DFT results

| Compound | System | Functional | Remark | E_form at the electrode EF vs. dhcp La and hcp Hf [eV] |
|---|---|---|---|---|
| La at Hf's lattice site in an m-HfO₂(001) stack between TiN(111) electrodes | distance 2.7 Å to the electrode's outermost atomic plane, interface 1, bonds to 6 O, 6.3×10¹³ cm⁻² | DFT (r2SCAN) | one site in one model; not checked against measurements | -0.10 |